DFT results

HSEsol run on A15 V3Ge in Pm-3n, +2.4% shear strain between [001] and [110] finished: electronic DOS in a window of about ±0.2 eV centered on the Fermi energy = 0.900 states/eV per atom, strain energy = -0.477 meV atom⁻¹, shear stress = 0.946 GPa